Calculated properties

Cu(111) with adsorbed CH3C(N)NC(CH2)O was studied in rev-vdW-DF2, where its d(C_ads–Cu_surf), shortest equals 2.10 Å, its d(O_ads–Cu_surf), shortest equals 2.01 Å, its d(N_ads–Cu_surf), shortest equals 1.91 Å, its longest C-C bond length in the adsorbate equals 1.50 Å, its r(C–O) within the adsorbate equals 1.30 Å and its r_max(C–N), adsorbate-internal bonds equals 1.37 Å.